Calculated properties

A (100) slab of ordered Ga0.6Al0.4P0.2Sb0.8 (#44) (film 6.4 angstroms in thickness) was studied in PBE, where its work function equals 4.57 eV.
The (100) surface of MoGeSi (Pmn21) (6.8 Å film) was studied in r2SCAN, where its work function equals 4.65 eV.